DFT results

| formula | space group | system | method | remark | cell volume per atom [Å3/atom] |
|---|---|---|---|---|---|
| In₆Te₃SeS₂ | P1, no. 1 | - | HSE06+D3(BJ) | - | 26.9 |
| copper bismuth oxide (CuBiO₂) | C2/m, no. 12 | - | MACE-MPA-0 (machine-learned potential) | - | 17.5 |
| Ba₂Zn₃Ga intermetallic | Pmm2, no. 25 | - | HISS | - | 29.1 |
| potassium platinum telluride (K₂PtTe₂) | Immm, no. 71 | - | PET-OMAD-S (machine-learned potential) | - | 31.8 |
| Nb3Mo2WRu3Ni3 | P-1 | - | DFT-PBEsol | - | 14.1 |
| Bi₂Te₂O₇ | C2/m, no. 12 | +1% uniaxial strain along [100] | DFT-r2SCAN | - | 16.8 |
| hafnium niobium indium carbide (HfNbInC) | P-3m1, no. 164 | - | DFT-HSE06 | - | 16.6 |
| KCsGeCl₆ | F-43m, no. 216 | - | r²SCAN+D3(BJ)-ATM | - | 27.7 |
| ordered Hf₀.₅Ti₀.₅Nb₄ | Cmmm, no. 65 | +3% biaxial strain in the (010) plane | PET-MAD-S 1.6 (machine-learned potential) | - | 18.9 |
| Sn2Ge4SiC | Fmm2 | +0.8% uniaxial strain along [001] | SevenNet-0 (machine-learned potential) | doubtful: it relaxed to a cell whose proportions differ from the given one's by over 8% | 22.5 |
| V₃Pd₄ intermetallic | P6/mmm, no. 191 | - | DFT-PBEsol | - | 13.8 |
| zirconium indium boride (Zr₃InB) | Pm-3m, no. 221 | - | DFT-PBEsol | - | 19.7 |
| barium yttrium zinc germanide (BaYZn₂Ge₂) | P-3m1, no. 164 | - | DFT-PBEsol | - | 22.9 |
| TaFePtPd intermetallic | I-4m2, no. 119 | +1% biaxial strain in the (001) plane | PET-OMat-S (machine-learned potential) | - | 15.1 |
| Ti₂CoAl intermetallic | F-43m, no. 216 | - | DFT-r2SCAN | doubtful | 14.4 |
| VTa₅CN₅ | P3m1, no. 156 | - | DFT-r2SCAN | - | 10.5 |
| lead silicide (Pb₅Si₃) | P-43m, no. 215 | - | DFT-r2SCAN | - | 32.7 |
| Nb₂PdPt₅ intermetallic | C222, no. 21 | - | PET-MAD-S 1.6 (machine-learned potential) | - | 15.6 |
| ruthenium silicide (RuSi₂) | P4/mmm, no. 123 | - | DFT-r2SCAN | - | 14.3 |
| PbHg2MgTe4 | I-4 | - | DFT (LDA) | - | 35.3 |
| Cu₂BeGeSe₄ | I-4, no. 82 | - | PET-OMat-S (machine-learned potential) | - | 20.8 |
| Mn3HgTe4 | P1 | - | DFT-r2SCAN | - | 32.4 |
| In₂CdGeSbAs₃ | Cm, no. 8 | -1.5% uniaxial strain along [010] | DFT-PBEsol | - | 27.9 |
| Ti2Ni2InSb | I-42d | - | PET-OMat-S (machine-learned potential) | - | 17.5 |